First-principles data

amorphous form of InGaZnO4, In atom (bonded to 5 O and 1 H; to 5 O without the defect; 1.97 Å from the defect) at interstitial H (charge -1; as H on metal; nearest metals Ga at 1.8 Å, In at 2.0 Å, Ga at 2.9 Å, In at 2.9 Å and In at 3.0 Å) / HSE06 on r2SCAN geometries (remark: such values missed their lab check, which had only other elements; a learned potential made the glass; usually not the lowest form at this charge) / quadrupole coupling C_Q of ¹¹⁵In: -237 MHz
amorphous In-Ga-O with In:Ga = 3:1, In atom (bonded to 5 O; 3.45 Å from the defect) (the higher in coupling of 2 such) at an O vacancy holding one H (charge -1; as H on metal; the missing O was bonded to 2 In and 1 Ga; nearest metals In at 2.0 Å, In at 2.0 Å, In at 3.4 Å, In at 3.4 Å and In at 3.5 Å) / r2SCAN (remark: such values missed their lab check, which had only other elements; a learned potential made the glass; metals trap two of the electrons, and in HSE06 such forms are almost never as stable as charge +1) / quadrupole coupling C_Q of ¹¹⁵In: 278 MHz / field-gradient asymmetry η: 0.35
a-In–Ga–Zn–O with cation ratio In:Ga:Zn = 5:1:6, In atom (bonded to 5 O; 3.77 Å from the defect) at interstitial H (charge -1; as H on metal; nearest metals In at 2.1 Å, In at 2.2 Å, In at 2.2 Å, In at 2.9 Å and Zn at 2.9 Å) / r2SCAN (remark: such values missed their lab check, which had only other elements; a learned potential made the glass; usually not the lowest form at this charge) / quadrupole coupling C_Q of ¹¹⁵In: 189 MHz / field-gradient asymmetry η: 0.67
a-In–Ga–Zn–O with cation ratio In:Ga:Zn = 2:1:1, In atom (bonded to 6 O; to 5 O without the defect; 3.80 Å from the defect) at interstitial H (charge -1; as H on metal; nearest metals In at 1.7 Å, In at 2.1 Å, Zn at 2.5 Å, In at 3.2 Å and In at 3.4 Å) / r2SCAN (remark: such values missed their lab check, which had only other elements; a learned potential made the glass; usually not the lowest form at this charge; includes a lasting rearrangement of the glass; the sign means little, as η is near 1) / quadrupole coupling C_Q of ¹¹⁵In: 190 MHz / field-gradient asymmetry η: 0.92
amorphous In-Ga-Zn oxide (In:Ga:Zn = 10:1:1), In atom (with a share of the trapped electrons; neighbours O at 2.19, 2.23, 2.27, 2.34 and 2.53 Å; nearest metal In at 2.77 Å; 3.47 Å from the defect) at interstitial H (charge -1; as a hydroxyl; nearest metals In at 2.5 Å, In at 2.6 Å, In at 2.8 Å, In at 2.8 Å and Zn at 3.4 Å) / HSE06 on r2SCAN geometries (remark: such values missed their lab check, which had only other elements; a learned potential made the glass; it may ionize in a larger cell; metals trap two of the electrons, and in HSE06 such forms are almost never as stable as charge +1) / quadrupole coupling C_Q of ¹¹⁵In: -185 MHz / field-gradient asymmetry η: 0.75